Simulation summary

* rhombohedral SrBa2Si3O9 (R-3m, No. 166): revTPSS (remark: doubtful: it includes the strain energy of another functional's geometry) E_form -2.87 eV/atom
* ScNbSi (P4/nmm): r²SCAN mean atomic volume 18.6 Å³/atom
* tetragonal Al4Mo2Sc (I4/mmm, No. 139), neutral vacant molybdenum site (Va_Mo), 28-atom supercell, elemental reference states: HSE06 (remark: doubtful: it includes the strain energy of another functional's geometry) E_form 2.23 eV
* HfTiPt3 (Cmcm): SCAN (remark: doubtful: it includes the strain energy of another functional's geometry) E_form -1.22 eV/atom